Computed values

- Si in place of Hf paired with a vacancy of O at the 180° domain wall on (100) in polar orthorhombic (Pca21) HfO2, with the tetragonal pattern reversed and the polar layers in register, charge 0, defect at (0, 0, 0) and (0.25, -0.25, 0.25) of the non-polar parent's cell, 3-fold O site, one defect per 51 Å² of wall: LDA on r2SCAN+rVV10 geometries (remark: not checked against measurements; the defect partly reverses its neighbours; the wall is held partway through a step, so it depends on the defects' spacing) defect binding energy at the domain wall, where positive values favour binding 0.701 eV
- a vacancy of O at the 180° domain wall on (010) in polar orthorhombic (Pca21) HfO2, with the tetragonal pattern kept and the polar layers in register, at +1% biaxial strain across the polar axis, charge 0, defect at (0.25, 0.75, 0.25) of the non-polar parent's cell, 3-fold O site, one defect per 53 Å² of wall: LDA on r2SCAN+rVV10 geometries (remark: not checked against measurements) defect binding energy at the domain wall, where positive values favour binding 0.054 eV, energy difference between the two domains (absolute value) 0.001 eV
- Mn-for-Ti substitution complexed with V_O at a tetragonal BaTiO3 180° DW (wall plane (100)), with the a and b lattice parameters set to those of SrTiO3, net charge 0, defect at (0.5, 0.5, 0.5) and (0.5, 0.5, 0) in non-polar parent-cell coordinates, 65 Å² wall area per defect: r2SCAN+rVV10 (remark: not checked against measurements; one structure has almost no gap; the defect partly reverses its neighbours) defect binding energy at the domain wall, where positive values favour binding 0.052 eV, energy difference between the two domains (absolute value) 0.000 eV
- La dopant on the Hf site at the 180° (010) domain wall in orthorhombic Pca2_1 HfO2, polar layers in register with the tetragonal pattern kept, -2% biaxial strain normal to the polar axis, -1 charge state, defect at non-polar parent-cell coordinates (0, 0, 0), one defect per 52 Å² wall area: LDA on r2SCAN+rVV10 geometries (remark: not checked against measurements; the wall slides freely from some places; uncorrected for its images' field, which can attract the wall) defect binding energy at the domain wall, where positive values favour binding 0.418 eV